Calculated properties

When Cd$_{4}$Ta$_{2}$O$_{9}$ [P-3c1] is calculated with r²SCAN, the mass density is 8.13 g/cc, the energy above the convex hull of competing phases is 8 meV per atom and the cohesive energy (E$_{coh}$) is 5.21 eV atom⁻¹.
When AgSbS$_{2}$ [R-3m] is calculated with r²SCAN, the mass density is 5.73 g/cc and the energy above the convex hull of competing phases is 70 meV per atom. Experiment gives AgSbS2 (miargyrite, C2/c) a density of 5.29 g/cm³ (calculated from X-ray cell).